Simulation summary

Task: estimate the HSE06 on r²SCAN geometries result for an O atom (bonded to 1 In, 1 Ga and 2 Zn; 2.49 Å from the defect) at an O vacancy holding one H (charge -1; as H on metal; the missing O was bonded to 2 In and 2 Zn; nearest metals Zn at 1.6 Å, Zn at 2.2 Å, In at 2.3 Å, In at 2.6 Å and Zn at 3.1 Å) in InGaZnO₄ (amorphous) (remark: such values missed their lab check; a learned potential made the glass; it may ionize in a larger cell; metals trap two of the electrons, and in HSE06 such forms are almost never as stable as charge +1; includes a lasting rearrangement of the glass).
Answer: ¹⁷O quadrupole coupling C_Q (eQV_zz/h) 1.50 MHz

Task: estimate the RPBE-D3//r²SCAN+rVV10 result for atomic Cl adsorbed on α-cristobalite SiO2(101) with 4.9 Si-CH3 per nm² (coverage 0.61 per nm²) (remark: not checked against measurements; at best metastable, as a reacted form is lower in r2SCAN+rVV10).
Answer: adsorption energy E_ads (negative = exothermic) -0.33 eV and adsorption energy per half Cl₂ molecule consumed, free Cl₂ as reference 0.96 eV

Task: estimate the RPBE at r²SCAN's lattice result for a substitutional C dopant complexed with a substitutional Zn dopant (C(Si)–Zn(Si)) in diamond cubic silicon (space group Fd-3m) (charge -2, C3v symmetry).
Answer: ⟨d(C–Si)⟩ (defect C, 3 neighbors, 64-site cell, 1 k-point) 1.948 Å

Q: What does transition-state theory on rev-vdW-DF2//r²SCAN+rVV10 give for the reaction RuCp2 → C10H9Ru* + H* (by C-H scission, with the H going to the surface's N; RuCp2 = bis(cyclopentadienyl)ruthenium) at a full inhibitor layer of acetylacetone (enol) (bound by Hacac → C5H7O2* + ½ H2; 3.4 per nm²) on bare TiN(100) (1.78 nm² cell, gas at 10 Pa) (remark: not checked against measurements; from a constrained structure, not a true saddle; with estimated vibrations)?
A: The Arrhenius activation energy for reaction from the adsorbed state (250 °C) is 5.55 eV, the log10 of the rate constant from the adsorbed state in s⁻¹ at 250 °C is -40.7 and the log10 of the fraction of impinging molecules that react at 250 °C is -53.2.

Task: estimate the r²SCAN+rVV10 result for a free-standing (101) film of 8 cation layers cut from polar orthorhombic (Pca21) HfO2 (polar axis c, with 1 × (NH2⁻ added on the positive face and H⁺ added on the negative face) per 36 Å² cell) (remark: not checked against measurements; sensitive to the arrangement of H; the k-mesh can miss a band edge).
Answer: ionisation energy of the positively polarised face 6.25 eV, ionisation potential at the negatively polarised face 5.89 eV, Eea (positively polarised face) 1.99 eV, P− surface electron affinity 1.64 eV and computed VBM–CBM gap (counting any surface states) 4.26 eV

Q: What does transition-state theory on r²SCAN+rVV10 give for trimethylgallium adsorbed on a full inhibitor layer of aniline (bound by aniline → C6H6N* + ½ H2; 2.6 per nm²), less one molecule per cell, on bare Mo(110) (1.54 nm² cell) (remark: not checked against measurements; with estimated vibrations)?
A: The Arrhenius parameter Ea of molecular desorption at 250 °C is 1.97 eV, the log10(A_des / s⁻¹) for molecular desorption at 250 °C is 18.4, the common logarithm of k_des in s⁻¹ for the molecularly adsorbed species leaving intact at 150 °C is -5.1, the common logarithm of k_des in s⁻¹ for the molecularly adsorbed species leaving intact at 250 °C is -0.6 and the common logarithm of k_des in s⁻¹ for the molecularly adsorbed species leaving intact at 350 °C is 2.4.